Calculated properties

| compound | symmetry | system | functional | result |
|---|---|---|---|---|
| Ru5Rh | - | (100) film, about 12 Å thick ({10-11} on the underlying hexagonal axes) | HISS | density of states within about 0.2 eV of the Fermi level 0.756 states/eV per atom |
| K₂Sn₃Te₅ | C2/m | (100) surface, 6.8 Å slab | r2SCAN | calculated smallest direct gap 0.524 eV |